crystal  symmetry  method  calculated VBM–CBM gap [eV]
CoSiTe  P2$_{1}$/c, No. 14  HSE06 hybrid DFT  0.93
O$_{6}$TeW  R-3, No. 148  HSE06 hybrid DFT  3.47
As$_{4}$HgSi$_{2}$Zn  I-4, No. 82  HSE06 hybrid DFT  1.43
BCo$_{2}$O$_{5}$Sc  Pbam, No. 55  HSE06 hybrid DFT  3.95
AlKS$_{6}$Si$_{2}$  I4/mcm, No. 140  HSE06 hybrid DFT  4.38
H3KZn  P212121  HSE06 hybrid DFT  5.15
BaCaMg2Nb2N6  Pmmn  r2SCAN meta-GGA  1.13
As$_{3}$O$_{12}$SbSr$_{2}$  C2/m, No. 12  HSE06 hybrid DFT  5.29